Calculated properties

compound  system  theory  remark  result
SiO2(101) (α-cristobalite, 4.9 single silanols/nm²)  band of the Si-H stretch of SiH3 bonded to O (2 modes per cell) at the reacting site after the step Hf-O-H* + SiH3(NiPr2) → Hf-O-SiH3* + HNiPr2 (earlier: HfCl4 binds at O-H and loses Cl as HCl, then H2O replaces the grafted group's Cl with OH, releasing HCl (three times)), 1.6 nm² cell  DFT (PBEsol)  such values missed their lab check in r2SCAN+rVV10; the product may have lower forms  intensity-weighted ⟨ν̃_harm⟩ 2154 1/cm
otherwise H-covered Si(110)  band of the Ge-H stretch of GeH3 bonded to Si (one mode per cell) at the reacting site after the step GeH4(g) → GeH3* + H* (at two bonded surface atoms (bare Si and bare Si)), 1.3 nm² cell  r²SCAN+rVV10  the product may have lower forms  harmonic frequency 2168 1/cm; anharmonic vibrational frequency in the Morse approximation 2090 1/cm; harmonic wavenumber with deuterium substituted for hydrogen 1544 1/cm